Computed values

With PBEsol on rescaled r2SCAN geometries, we obtain for a freestanding 0.86-nm-diameter nanowire oriented along the [001] direction of palladium monosilicide (PdSi) in Pnma (24 atoms per repeat, as Pd12Si12, 300 K, current along the wire) (remark: not checked against measurements; partly reconstructed from the ideal cut) a conductance in the ballistic limit (Fermi energy shifted by -0.2 eV) of 2.25 G₀, a conductance in the ballistic limit (Fermi energy shifted by -0.1 eV) of 3.01 G₀, a conductance in the ballistic limit (Fermi energy shifted by +0.1 eV) of 1.98 G₀ and a conductance in the ballistic limit (Fermi energy shifted by +0.2 eV) of 1.69 G₀.
With RPBE on rescaled r2SCAN geometries, we obtain for a freestanding 0.48-nm-diameter nanowire oriented along the [10-10] direction of Cu2Al3 in P-3m1 (9 atoms per repeat, as Al5Cu4, 300 K, current along the wire) (remark: not checked against measurements; partly reconstructed from the ideal cut) a ballistic Landauer conductance of 2.00 G₀, an area-normalized ballistic conductance of 0.810 ×10¹⁵ S/m², a bulk-normalized ballistic conductance per area of 1.31 and a ratio of electrical conductivity to that of the bulk for a common constant relaxation time of 1.05.